DFT results

* monoclinic ZrO2 (P21/c, no. 14), substitutional cobalt impurity at the zirconium site (Co_Zr), charge +2, spin 5/2, about C1 symmetry, nucleus: Zr with 7 O at 2.02 to 2.28 Å, 3.93 Å from the atom with the most spin: r2SCAN on HSE06 geometries (remark: hardly checked against measurements for such a metal; a lower, rearranged state exists; the ground state is unsure; the isotropic part is numerically unsure by about 3 MHz; the isotropic part lacks core polarization; in a test radical the isotropic part was over 25% off the all-electron value) isotropic ⁹¹Zr hyperfine coupling a 3.56 MHz